First-principles data

crystal	system	method	remark	axial ⁹¹Zr hyperfine coupling b (A∥ = a + 2b) [MHz]
monoclinic ZrO2	pair made of the H interstitial and the H interstitial, charge +1, spin 1/2, about C1 symmetry, nucleus: Zr with 7 O at 2.05 to 2.29 Å, 3.32 Å from the atom with the most spin	PBEsol on HSE06 geometries	hardly checked against measurements for such a metal; this charge is never the stable one; the orbital term is left out, and may be large; the isotropic part lacks core polarization	-1.62